Computed values

formula  symmetry  theory  remark  formation energy from the elements [eV per atom]
Ta2Ru3Al  Cmmm  optB88-vdW  -  -0.52
SiZrCN  R3m  MACE-MPA-0 (machine-learned potential)  -  -0.43
B2PN  R3m  DFT (LDA)  -  -0.43
Ga3BNSb3  Cm  r2SCAN+SOC  -  0.12
PtMgCdSb  F-43m  DFT (LDA)  -  -0.14
Al2AuPt2Zr3Mg  Amm2  TM  doubtful: it includes the strain energy of another functional's geometry  -0.75
PbCdPAs  R3m  DFT-HSE06  doubtful: it includes the strain energy of another functional's geometry  0.02
PbSn3La4O4  I4mm  rev-vdW-DF2  doubtful: it includes the strain energy of another functional's geometry  -2.32
CaMgHgF6  Imm2  SevenNet-l3i5 (machine-learned potential)  -  -2.92
Zn3Cd2Te5  I-4m2  r2SCAN+SOC  -  -0.54
GaAgCsFrCl6  F-43m  r2SCAN+rVV10+SOC  -  -1.69
Mo5Sn  Cmmm  DFT (LDA)  doubtful: it includes the strain energy of another functional's geometry  0.15
InSc2Zr  P4/mmm  DFT-PBEsol  -  -0.28
Al4NP2Sb  P-4m2  SevenNet-l3i5 (machine-learned potential)  -  -0.46
HfGe  Fm-3m  PBEsol+SOC  -  -0.65
MgSiPAs  I2_12_12_1  DFT-HSE06  -  -0.45
Lu3H3I2ClBr3  Cm  r2SCAN+D3(BJ)  -  -1.73
Ag2CuAl  Imm2  DFT (LDA)  doubtful: it includes the strain energy of another functional's geometry  -0.07
PtNi2Se6  R-3  rVV10  -  -0.28
ZrAs  R3m  MS1  -  -1.19
TaW2TiSi4  Pmm2  MS2  doubtful: it includes the strain energy of another functional's geometry  -0.11
AlGaCu2Se4  I-42m  vdW-DF-cx  -  -0.47
ZrY2O3  I4/mmm  TPSS  doubtful: it includes the strain energy of another functional's geometry  -2.75
Ca2LiPO  P4/mmm  DFT-r2SCAN  -  -1.96